{"compound": "KScTe4", "space_group": "No. 125", "system": "at the lattice parameters of KGdTe4", "method": "MGGAC", "calculated smallest direct gap [eV]": 1.272}
{"compound": "InSbTe2", "space_group": "C2/m", "system": "at 2 GPa", "method": "DFT-r2SCAN", "lattice constant a [Å]": 18.38, "lattice constant b [Å]": 4.214, "lattice constant c [Å]": 7.279, "density [g/cm³]": 5.802, "mean distance to the nearest neighbour [Å]": 2.871, "shortest distance from Te to its first shell of neighbours [Å]": 2.836}
{"compound": "RbGdTe2", "space_group": "No. 166", "method": "DFT-PBEsol", "elastic constant C44 [GPa]": 19.47, "largest spin moment on one atom [μB]": 6.770, "Poisson's ratio (Hill average)": 0.254, "longitudinal speed of sound in a polycrystal [km/s]": 2.994, "transverse speed of sound in a polycrystal [km/s]": 1.720, "elastic Debye temperature [K]": 171.3}
{"compound": "Pb2TiTaO6", "space_group": "No. 123", "method": "DFT-PBEsol", "magnetic moment [μB per atom]": 0.06}